dried amorphous SiO2 substrate with exposed, strained silicon sites and 1.4 × 10¹⁴ free OH groups per cm², surface O atom (bonded to H and Si, and to B of the adsorbate; 0.3 Å below the adsorbate-free surface's top heavy atom) beside intact adsorbed BCl3, coverage = 0.69/nm2 by r2SCAN ΔSCF on r2SCAN+rVV10 geometries (remark: its lab check passed, but had no case like this; one small patch, and a learned potential made the glass; the surface is metastable, as it has a lower form; at best metastable, as a reacted form is lower) -> EB(O 1s) (adsorbate-free surface E_vac = 0, calibrated to one experimental line) 540.43 eV, XPS chemical shift of O 1s from the substrate component 2.27 eV, initial-state contribution to the O 1s core-level shift relative to the substrate peak 2.04 eV, final-state relaxation term in BE(O 1s) − BE(substrate O 1s) 0.23 eV